| compound | space group | system | theory | theoretical energy gap [eV] |
|---|---|---|---|---|
| Ag1 Mg1 Zr1 | - | (110)-oriented film, about 12 Å thick, orientation given in the ordered crystal's axes, with gold in place of the outermost silver | SCAN+rVV10 | 0.00 |
| La1 N4 Y3 | Pm-3m, cubic | - | TPSSh | 0.37 |
| LiCuIn4AsPS4 | Pmn21 | - | revM11 | 5.82 |
| Pt5Al | Cmmm | (010) surface, 5.8 Å film | GGA-PBEsol | 0.00 |